With r2SCAN, we obtain for BaAu5Zn (I-4m2) a calculated band gap of 0.00 eV. Calculations on Ga2Al3P5 (C2) with PET-OMAD-S (machine-learned potential) (remark: without LO-TO splitting) yield a top optical phonon of 431 cm⁻¹. Calculations on MgGa2Se4 (I-4) with PBEsol yield an elastic Debye temperature of 232.2 K. With PBEsol, we obtain for BaCaGa4O8 (Imm2) (remark: without LO-TO splitting) a top optical phonon of 754 cm⁻¹.